DFT results

Calculations on the band of the twist of NH2 bonded to Mo and Si (mixed with the wag of NH2 bonded to Mo and Si; one mode per cell) at the reacting site after the step Mo(CO)6 → Mo(CO)5* + CO on β-Si3N4(0001) with 6.0 NH2 and 6.0 NH per nm² (1.5 nm² cell) with PBEsol (remark: such values missed their lab check in r2SCAN+rVV10; the product may have lower forms) yield a wave number (harmonic) of 1089 cm^-1. With ωB97X-D3(BJ), we obtain for gaseous SiHI2⁺ (singlet, cation of: diiodosilyl radical) a harmonic vibrational frequency of mode 1 of 6 (ascending order) of 98 cm^-1, a harmonic vibrational frequency of mode 2 of 6 (ascending order) of 368 cm^-1, a harmonic vibrational frequency of mode 3 of 6 (ascending order) of 474 cm^-1, a harmonic vibrational frequency of mode 4 of 6 (ascending order) of 538 cm^-1, a harmonic vibrational frequency of mode 5 of 6 (ascending order) of 776 cm^-1 and a harmonic vibrational frequency of mode 6 of 6 (ascending order) of 2328 cm^-1. With r2SCAN+rVV10, we obtain for the band of the Si-Si stretch of SiH3 bonded to Si (one mode per cell) at the reacting site after the step Si2H6(g) → Si2H5* + H* (at the two atoms of one dimer (bare Si and bare Ge)) on otherwise H-covered Si(001)-2×1 (2.4 nm² cell) (remark: the product may have lower forms) a wave number (harmonic) of 441 cm^-1. With RPBE at r2SCAN's lattice, we obtain for a N–Ge defect pair (N$_{\mathrm{O}}$–Ge$_{\mathrm{Al}}$) in alpha-Al$_{2}$O$_{3}$ (space group No. 167) (charge 0, C1 symmetry, local vibrational mode: the only one) (remark: its lab check passed, but had no case like this) a wave number within the harmonic approximation of 934 cm^-1. Calculations on the band of the Si-O stretch of O bonded to Ru and Si (one mode per cell) at the reacting site after the step O-H* + Ru(EtCp)(dmpd) → O-Ru(EtCp)* + Hdmpd (dmpd = 2,4-dimethylpentadienyl) on OH-terminated α-cristobalite SiO$_{2}$(101) with 4.9 single Si-OH groups per nm² (in-plane cell area of 1.6 nm²) with PBEsol (remark: such values missed their lab check in r2SCAN+rVV10; the product may have lower forms) yield a wave number (harmonic) of 988 cm^-1. Calculations on interstitial C in 4H-SiC (space group No. 186) (4H polytype, charge 0, Cs symmetry, local vibrational mode: the 2nd highest of 4, an asymmetric Si-C-Si stretch) with RPBE at r2SCAN's lattice (remark: the ground state's spin is unsure) yield a wave number within the harmonic approximation of 1016 cm^-1. With rev-vdW-DF2, we obtain for the band of the bend of OH bonded to two In (one mode per cell) at the reacting site before the step O-H* + HfCl4 → O-HfCl3* + HCl on hydroxylated bixbyite In2O3(111), with 3.4 bridging OH per nm² (1.8 nm² cell) (remark: such values missed their lab check in r2SCAN+rVV10) a wave number (harmonic) of 744 cm^-1. Calculations on In on Hf's site next to N on O's site in monoclinic HfO2 (space group P21/c) (charge +4, at a 3-fold site of O, C1 symmetry, local vibrational mode: the highest of 3, mainly a stretch of O-N) with HSE06 at r2SCAN's lattice (remark: its lab check passed, but had no case like this; the structure may be metastable in r2SCAN) yield a wave number within the harmonic approximation of 1473 cm^-1.